Formula	Space group	Case	Method	Remark	Result
hexagonal BaC₆	P6₃/mmc	-	r²SCAN+rVV10	-	calculated density 4.10 g cm⁻³; energy relative to the most stable decomposition products -39 meV per atom; crystal binding energy relative to isolated atoms 7.09 eV atom⁻¹; electronic DOS g(EF) 0.21 per eV per atom
tetragonal Hf₃Os₂Sb₂	I4/mmm	(001) surface plane	r2SCAN meta-GGA	-	E_surf 0.05 J/m2
Na2Sr4Zn5Si5	R3m	-	r²SCAN+rVV10, with faces that a learned potential relaxed and DFT didn't	-	nanoparticle formation energy ΔEf at a size of 5 nm, using slab models relaxed only with a machine-learned interatomic potential -0.293 eV atom⁻¹
tetragonal TiAlSi	P4/nmm	-	r2SCAN meta-GGA	-	modulus of rigidity 74 GPa; Young's modulus 184 GPa
orthorhombic BaLu₂Te₄	Pnma	-	HSE06 hybrid DFT	-	calculated direct band gap 1.40 eV; calculated band gap with SOC 1.14 eV
cubic CaSnTe₂	Fd3̄m	-	r²SCAN+rVV10	-	formation energy from the elements -1.05 eV atom⁻¹
trigonal Ca₂Al₂Ge₂Te	P3m1	-	r2SCAN meta-GGA	-	net magnetization 0.00 Bohr magnetons per atom
trigonal Li₂SrSiO₄ (lithium strontium orthosilicate)	P3₁21	-	r²SCAN+U ΔSCF	-	Stokes shift of Ce(III) luminescence 0.29 eV
triclinic LiCaMgAl₂SbTe₄	P1	-	r²SCAN+rVV10	-	modulus of rigidity 11 GPa; Young's modulus 29 GPa
hexagonal LiHgBO₃	P6̄	-	r2SCAN meta-GGA	-	formation energy from the elements -1.79 eV atom⁻¹
Co4Ni5Al	Cmmm	(131) surface	r2SCAN meta-GGA	-	E_vac − EF 4.66 eV
orthorhombic MgAg₆Al₂	Immm	(101) surface plane	r2SCAN meta-GGA	-	E_vac − EF 4.57 eV
tetragonal PdTi₉O₂₀	I4̄	-	r2SCAN meta-GGA	-	B0 190 GPa
rhombohedral Sr₂Ca₃F₁₀	R3̄m	-	r2SCAN meta-GGA	-	volume per atom 14.5 Å3/atom
Zn3Al6SiP4Se8	P2	(010) surface	r2SCAN meta-GGA	may be polar	E_surf 0.84 J/m2
trigonal Hf₈In₄N₅	P3̄m1	-	r2SCAN meta-GGA	-	modulus of rigidity 92 GPa; Young's modulus 232 GPa
D022 NbPd₃	I4/mmm	(001) surface plane	r2SCAN meta-GGA	-	E_surf 2.18 J/m2
CsBe2Al2SbTe4	P-421m	(001) surface	r²SCAN+rVV10	-	χ (semilocal DFT) -0.48 eV; semilocal IP 1.10 eV
rhombohedral Ga₃Al₂O₆(AsO₄)	R3̄	-	G0W0@r²SCAN (with r²SCAN's spin-orbit coupling added)	-	smallest direct bandgap in single-shot GW (G₀W₀) with spin–orbit effects 5.53 eV; lowest direct bandgap relative to the fundamental bandgap (one-shot GW with spin-orbit interaction) 0.34 eV
NaBaSr4GeSe5	Amm2	-	r2SCAN meta-GGA	-	volume per atom 31.2 Å3/atom
KGaSe2	C2/c	-	r²SCAN+rVV10	-	volume per atom 27.9 Å3/atom
rhombohedral Sc₂Hf₂N₃	R3̄m	-	r2SCAN meta-GGA	-	modulus of rigidity 142 GPa; Young's modulus 344 GPa
cubic CsLa₂₇As₂₆	Pm3̄m	(100) surface plane	r²SCAN+rVV10	-	E_surf 1.01 J/m2
monoclinic CoTeSe	P2₁/c	-	r2SCAN meta-GGA	-	formation energy from the elements -0.24 eV atom⁻¹
monoclinic Y₃Ir₃Si	C2/m	-	r2SCAN meta-GGA	-	B0 116 GPa
Li11Ti24N36	P2/m	-	r2SCAN meta-GGA	-	volume per atom 9.8 Å3/atom
orthorhombic Ta₆AuC₄Sb	Pmmn	-	r2SCAN meta-GGA	-	calculated density 14.66 g cm⁻³; crystal binding energy relative to isolated atoms 7.56 eV atom⁻¹; electronic DOS g(EF) 0.155 per eV per atom
cubic Fe₂TiSi	Fm3̄m	-	r²SCAN+rVV10	-	formation energy from the elements -0.55 eV atom⁻¹
W6GeSi	Pmma	-	r2SCAN meta-GGA	-	volume per atom 15.2 Å3/atom
orthorhombic GaGeVO₅	Pnma	-	r2SCAN meta-GGA	-	formation energy from the elements -2.13 eV atom⁻¹
monoclinic BeB₆C	C2/m	-	r2SCAN meta-GGA	-	volume per atom 7.0 Å3/atom
rhombohedral Cs₆SnO	R3m	(011̄2) surface plane	r²SCAN+rVV10	-	E_surf 0.18 J/m2